unsupported 5-cation-layer (111) slab cleaved from ferroelectric o-Hf₀.₅Zr₀.₅O₂ (Pca21), P ∥ c, alternating Hf/Zr planes, 3 NH₃(ads)/45 Å² on each face by r2SCAN+rVV10 (remark: not checked against measurements) → avg. NH₃–cation bond length (NH₃ bound to 1 cation, negative polar face) 2.39 Å, mean q_Bader of NH₃ bound to 1 cation (P− surface) 0.03 e, mean d(M–O_2c) at the P⁻ surface 2.05 Å, average Bader charge of O bonded to 2 cations at the negative polar face -1.30 e, mean d(M–O_3c) at the P⁻ surface 2.13 Å, average Bader charge of O bonded to 3 cations at the negative polar face -1.33 e
low-density a-InGaZnO₄ (ρ = 5.24 g/cm³), O atom (bonded to 1 Ga and 2 Zn at 1.80 to 1.92 Å), pristine, quenched model 8 by r2SCAN (remark: such values missed their lab check; a learned potential made the glass) → ¹⁷O quadrupolar coupling constant C_Q -4.33 MHz, η (EFG) 0.71
180° domain wall on (010) in ferroelectric orthorhombic Pca2_1 Hf₀.₅Zr₀.₅O₂ with Hf substituted for Zr at the wall, tetragonal pattern preserved, polar layers aligned, layered cation ordering alternating along c, charge state 0, defect at (0.5, 0, 0.5) in the nonpolar parent cell, one defect per 53 Å² of wall area by LDA on r2SCAN+rVV10 geometries (remark: not checked against measurements) → defect binding energy at the domain wall, where positive values favour binding 0.000 eV, magnitude of ΔE between the domains on either side of the wall 0.001 eV
an isolated pair of neutral Ar and Te atoms, lowest electronic state found, the interaction energy over the bare nuclei's repulsion by scalar-relativistic r2SCAN (remark: not checked against measurements) → Coulomb screening function at an internuclear distance of 0.6 Å 0.0440, Coulomb screening function at an internuclear distance of 0.7 Å 0.0307, Coulomb screening function at an internuclear distance of 0.8 Å 0.0222, Coulomb screening function at an internuclear distance of 0.9 Å 0.0166, Coulomb screening function at an internuclear distance of 1 Å 0.0126, Coulomb screening function at an internuclear distance of 1.1 Å 0.00954
uncovered monoclinic HfO₂ (-111), reaction Hf* + 2 Al(C2H5)3(g) → [2 Al in Hf's place, with 2 C2H5 adsorbed]* + Hf(C2H5)4(g) at a top Hf atom (originally bonded to 6 O), simulation cell with a 1.31 nm² cross-section parallel to the surface by ωB97M-V//r2SCAN+rVV10 (remark: not checked against measurements; a state may be metastable) → energy change of the conversion reaction -0.74 eV
freestanding anatase (I41/amd) TiO₂ (112) slab with 3 cation layers, without adsorbed species by HSE06 on r2SCAN+rVV10 geometries (remark: not checked against measurements; the k-mesh can miss a band edge) → χ (bulk CBM, two-surface average) 5.27 eV
gaseous Hf(MeCp)2Me(OMe), name: methoxo(methyl)bis(methylcyclopentadienyl)hafnium by ωB97X-D3(BJ) → MeCp-Hf-MeCp angle 129 degrees, smallest MeCp-Hf-O angle 107 degrees, largest MeCp-Hf-O angle 109 degrees
gas-phase dissociative ionization e⁻ + BH2(vinyl) → BH2⁺ + C2H3 + 2 e⁻ by ωB97M-V//ωB97X-D3(BJ) (remark: not checked against measurements) → reaction threshold energy from thermochemistry at 0 K 13.22 eV
gaseous CuHF⁻, singlet, anion of: fluorohydridocopper by ωB97X-D3(BJ) → ZPE 0.198 eV
NH₂/NH-terminated β-Si₃N₄(0001) (6.0 NH₂ nm⁻², 6.0 NH nm⁻²), reaction N-WF5* + NH3 → N-WF4(NH2)* + HF (co-reactant's ligand exchange; following N-H* + WF6 → N-WF5* + HF; the grafted W is bonded to one N of the surface; one surface proton has also moved), cell cross-section 1.50 nm² parallel to the surface by transition-state theory on r2SCAN+rVV10 (remark: this method missed its lab check on barriers; the products lie above the transition state) → base-10 logarithm of the per-site rate (s⁻¹, per free site) of barrier crossing from the gas at 1 Torr and 100 °C -4.5, base-10 logarithm of the per-site rate (s⁻¹, per free site) of barrier crossing from the gas at 1 Torr and 200 °C -3.4, base-10 logarithm of the per-site rate (s⁻¹, per free site) of barrier crossing from the gas at 1 Torr and 300 °C -2.7, base-10 logarithm of the per-site rate (s⁻¹, per free site) of barrier crossing from the gas at 1 Torr and 400 °C -2.2, log10 of the surface reaction rate constant in s⁻¹, starting from the adsorbed state, at 100 °C 0.0, log10 of the surface reaction rate constant in s⁻¹, starting from the adsorbed state, at 200 °C 2.2
adsorbed AlCl on the Al/Rh-terminated (110) surface of RhAl, 1.01 nm² of surface per periodic cell by optB88-vdW//rev-vdW-DF2 (remark: not checked against measurements) → adsorption energy per adsorbate averaged over the adlayer, 7.9 per square nanometre, negative if bound -2.74 eV, adsorption energy per adsorbate averaged over the adlayer, 8.9 per square nanometre, negative if bound -2.60 eV
bare TiN(100) surface, reaction GaCl3 → GaCl2* + Cl*, cell footprint 1.16 nm² by r2SCAN+rVV10 (remark: this method missed its lab check on barriers; a higher saddle may lie on the way; other bonds change too; the saddle may be that of another motion) → apparent barrier (transition state vs. separated reactants) -3.05 eV
SiMe2(NMe2)2 adsorbed on fluorinated β-Ga2O3(010), with 2.9 terminal F and 8.7 bridging F per nm², coverage 0.73 per nm², intact by r2SCAN+rVV10 (remark: the surface is metastable, as it has a lower form) → total Bader charge summed over the adsorbate atoms, net of nuclear charge 0.44 e, vacuum energy level shift on adsorption -1.54 eV
N dopant at the O site of amorphous In-Zn-O with cation ratio In:Zn = 1:3, O site, originally CN = 4 with r(O–Zn) = 1.96, 1.96, 2.00, 2.05 Å by DD-PBE0 (remark: a learned potential made the glass; not checked against measurements, and a related check on crystals missed; a single hole may be bound too weakly; one site in one model) → (+1/0) CTL below the CBM 1.41 eV, (0/−1) CTL below the CBM 1.13 eV, (+1/0) CTL above the VBM 1.43 eV, (0/−1) CTL above the VBM 1.71 eV
6-atom magnesium cluster on the (111) surface of silicon, each top Si atom capped by one H, adsorption only, no surface reaction by rev-vdW-DF2 (remark: the same calculation in r2SCAN+rVV10 missed its lab check; a larger cell may hold a lower, longer shape) → energy of the heaped or upright form less the flat-lying form 0.09 eV
aqueous cleavage of the Si-O bond of Si(OH)3-OH by NH2OH (by its O), 3 extra explicit H2O, [etchant] = 1 M, associative alternative to the lowest pathway found by r2SCAN-D4/SMD//B3LYP-D4 (remark: this method missed its lab check; a structure keeps a stray imaginary mode) → Δ‡G at 25 °C (greatest increase from the reactants or any preceding local minimum) 65.1 kJ mol⁻¹
a-SiO₂ with a surface OH coverage of 4.1 per nm², reaction O-H* + MoO2Br2 → O-MoOBr2(OH)*, cell footprint 1.45 nm² by optB88-vdW//r2SCAN+rVV10 (remark: r2SCAN+rVV10 missed its lab check on barriers; one patch of a glass that a learned potential made; the slab has a lower form) → energy barrier with respect to the adsorbed state 0.77 eV, apparent barrier (transition state vs. separated reactants) -0.29 eV
Br adatom on Mo(110) already carrying 14.3 Si atoms/nm², 1.12 nm² of surface per periodic cell by r2SCAN+rVV10//rev-vdW-DF2 (remark: the same calculation in rev-vdW-DF2 missed its lab check on clean surfaces) → adsorption energy, with more negative values meaning stronger binding -2.95 eV, shift in adsorption energy vs. the clean surface (positive if weaker) 1.29 eV
an isolated pair of neutral Mg and Ar atoms, lowest electronic state found, spin-unrestricted by scalar-relativistic r2SCAN → total spin squared ⟨S²⟩ at an interatomic distance of 0.9 Å 0.00, total spin squared ⟨S²⟩ at an interatomic distance of 1 Å 0.00, total spin squared ⟨S²⟩ at an interatomic distance of 1.1 Å 0.00, total spin squared ⟨S²⟩ at an interatomic distance of 1.2 Å 0.00, total spin squared ⟨S²⟩ at an interatomic distance of 1.3 Å 0.00, total spin squared ⟨S²⟩ at an interatomic distance of 1.4 Å 0.00
otherwise hydrogen-terminated GaN(0001) 2×2 surface with nitrogen adatoms, reaction Cl* + H* → HCl(g) (recombinative desorption) at an adatom and the nearest rest atom (N-H and Ga-Cl), cell cross-section 1.05 nm² parallel to the surface by HSE06-D3(BJ)//r2SCAN+rVV10 (remark: r2SCAN+rVV10 missed its lab check on barriers; no saddle was found) → activation barrier 4.67 eV
a-In–Ga–Zn–O with cation ratio In:Ga:Zn = 1:3:6, O atom (bonded to 1 In, 1 Ga and 1 Zn; to 1 In and 2 Zn without the defect; 1.80 Å from the defect) at an O vacancy (charge +2; the missing O was bonded to 2 Ga and 1 Zn; nearest metals Ga at 1.8 Å, Zn at 2.0 Å, Ga at 2.7 Å, Zn at 3.0 Å and Zn at 3.5 Å) by r2SCAN (remark: not checked against measurements; a learned potential made the glass; includes a lasting rearrangement of the glass; without the cell's charged background, about 0.2 eV higher per unit of positive charge; with the core hole its sign may differ) → initial-state chemical shift of the O 1s binding energy from its mean in the defect-free film -0.10 eV, O 1s BE shift (initial state only, same atom, defective minus pristine) 0.34 eV
an intermediate of the gas-phase ligand exchange Rh(acac)(cod) + BH3 → RhH(cod) + BH2OC(CH3)(CHC(CH3)(O)), singlet, with both the old and the new bonds; acac: acetylacetonate, cod: 1,5-cyclooctadiene by ωB97X-D3(BJ) → S − S(separated reactants) at 298 K and 1 bar -144.7 J/(mol K), length of the additional Rh-B bond between the two reactants 2.27 Å, bond order (Mayer) of the additional Rh···B bonding interaction between the reactants 0.20, length of the additional Rh-H bond between the two reactants 1.90 Å, bond order (Mayer) of the additional Rh···H bonding interaction between the reactants 0.20, Hirshfeld charge of the first reactant fragment 0.26 e
I abstraction from CuI* by Al(CH₃CH(CH₂)CH₃)3* to produce Cu* and Al(CH₃CH(CH₂)CH₃)3I* on the Al-terminated θ-CuAl₂(001) slab by optB88-vdW//rev-vdW-DF2 (remark: this method puts whole depositions too far uphill; the surface itself rearranges) → reaction energy at infinite separation of the adsorbed species 0.16 eV
H-covered Al0.25Ga0.75N(0001)-2×2 with N adatoms, reaction Mg(C5H5)2(g) + H* → MgC5H5* + C5H6(g) (exchange with a surface group; the molecule's C atom bonds to the surface group's H atom, and the rest of the molecule stays on the surface) at a surface N adatom, 1.04 nm² cell by r2SCAN+rVV10 (remark: one random arrangement of the alloy) → zero-point correction to ΔE_rxn, from the separated reactants to the separated products -0.04 eV